Calculated properties

r²SCAN run on monoclinic BaSnPbTe3 [C2/m] finished: average nearest-neighbor distance around Pb (CN = 6) = 3.289 angstrom, average nearest-neighbor distance around Sn (CN = 6) = 3.251 angstrom